According to PET-OMat-S+D3(BJ) (machine-learned potential), monoclinic AlGaIn2Sb2As2 (No. 8) (-0.8% uniaxial strain along [001]) has a strain energy of 0.422 meV/atom and a uniaxial stress σ (positive in tension) of -0.573 GPa.
At the r²SCAN level, tetragonal Pd5YSe (No. 123) (+3% uniaxial strain along [001], other dimensions held) shows a strain energy of 7.608 meV/atom and a uniaxial stress σ (positive in tension) of 4.588 GPa.
According to EAM (force field), PdCo2Pt5Ni2 (P2/m) (+2% uniaxial strain along [100], other dimensions held) has a strain energy of 5.552 meV/atom and a uniaxial stress σ (positive in tension) of 6.639 GPa.
At the r²SCAN level, monoclinic AlGaIn4As6 (No. 8) (+1.6% biaxial strain in the (001) plane, other dimensions held) shows a strain energy of 6.081 meV/atom and an avg. in-plane stress (+ = tension) of 2.258 GPa.
According to SevenNet-l3i5 (machine-learned potential), tetragonal SnTaTi2 (No. 131) (+1% biaxial strain in the (001) plane) has a strain energy of 2.573 meV/atom and an avg. in-plane stress (+ = tension) of 2.240 GPa.
At the SevenNet-0 (machine-learned potential) level, hexagonal YTeF (No. 194) (+3.6% uniaxial strain along [11-20], other dimensions held) shows a strain energy of 7.271 meV/atom and a uniaxial stress σ (positive in tension) of 2.569 GPa.
According to PET-OMAD-S (machine-learned potential), orthorhombic CuBa2O3 (No. 71) (-1.2% uniaxial strain along [010]) has a strain energy of 0.992 meV/atom and a uniaxial stress σ (positive in tension) of -1.508 GPa.
At the PET-OMAD-S (machine-learned potential) level, monoclinic BiSrO3 (-1.5% biaxial strain in the (010) plane) shows a strain energy of 3.971 meV/atom and an avg. in-plane stress (+ = tension) of -2.789 GPa.
According to PET-OMat-S (machine-learned potential), trigonal AlGaIn6N8 (No. 156) (+2.4% biaxial strain in the (0001) plane, other dimensions held) has a strain energy of 15.97 meV/atom and an avg. in-plane stress (+ = tension) of 6.839 GPa.
At the MACE-MPA-0 (machine-learned potential) level, YAlGeO5 (Pbam) (+1.12% shear strain between [100] and [001]) shows a strain energy of 0.435 meV/atom and a τ of 1.131 GPa.
At the PET-OMat-S (machine-learned potential) level, hexagonal PtCo4Fe (No. 191) (+4.5% shear strain between [0001] and [11-20]) shows a strain energy of 3.227 meV/atom and a τ of 1.882 GPa.
According to MEAM (force field), tetragonal Co7Cr (No. 123) (-3% biaxial strain in the (001) plane) has a strain energy of 18.53 meV/atom and an avg. in-plane stress (+ = tension) of -9.230 GPa.
According to Stillinger-Weber (force field), β-mercury(II) sulfide (-2.4% uniaxial strain along [111]) has a strain energy of 3.483 meV/atom and a uniaxial stress σ (positive in tension) of -1.816 GPa.
At the HSE06 level, cubic Cu4CoNb (No. 216) (+3% biaxial strain in the (001) plane) shows a strain energy of 20.17 meV/atom and an avg. in-plane stress (+ = tension) of 8.251 GPa.
At the MEAM (force field) level, orthorhombic Pd5V (No. 65) (-2.4% biaxial strain in the (100) plane) shows a strain energy of 10.60 meV/atom and an avg. in-plane stress (+ = tension) of -5.112 GPa.
At the PET-OMAD-S (machine-learned potential) level, rhombohedral NiCoMn5 (No. 160) (+1% biaxial strain in the (0001) plane) shows a strain energy of 3.523 meV/atom and an avg. in-plane stress (+ = tension) of 5.378 GPa.
At the PET-MAD-S 1.6 (machine-learned potential) level, rhombohedral rhenium triboride (No. 166) (+1.5% biaxial strain in the (0001) plane) shows a strain energy of 5.841 meV/atom and an avg. in-plane stress (+ = tension) of 7.079 GPa.
According to Stillinger-Weber (force field), CdZn5Se4Te2 (P31m) (+1.6% biaxial strain in the (0001) plane, other dimensions held) has a strain energy of 6.609 meV/atom and an avg. in-plane stress (+ = tension) of 2.505 GPa.
According to SevenNet-0 (machine-learned potential), Mo4Ir2PtAg (Pmm2) (+0.75% biaxial strain in the (001) plane) has a strain energy of 1.664 meV/atom and an avg. in-plane stress (+ = tension) of 2.313 GPa.
At the r²SCAN level, cubic potassium chlorostannate (No. 225) (-1% biaxial strain in the (001) plane) shows a strain energy of 0.634 meV/atom and an avg. in-plane stress (+ = tension) of -0.265 GPa.
According to rigid-ion Morse (force field), ilmenite-type zinc metasilicate (No. 148) (+2% biaxial strain in the (10-10) plane) has a strain energy of 7.024 meV/atom and an avg. in-plane stress (+ = tension) of 6.153 GPa.
At the r²SCAN level, La3CuSnSe7 (P63) (-1% biaxial strain in the (0001) plane) shows a strain energy of 0.937 meV/atom and an avg. in-plane stress (+ = tension) of -0.545 GPa.
According to SevenNet-0 (machine-learned potential), rhombohedral Ga6InSb5As2 (No. 160) (-1.5% biaxial strain in the (0001) plane) has a strain energy of 3.084 meV/atom and an avg. in-plane stress (+ = tension) of -1.172 GPa.
According to SevenNet-0+D3(BJ) (machine-learned potential), rhombohedral ScNaS2 (No. 166) (+3% uniaxial strain along [11-20]) has a strain energy of 4.471 meV/atom and a uniaxial stress σ (positive in tension) of 2.470 GPa.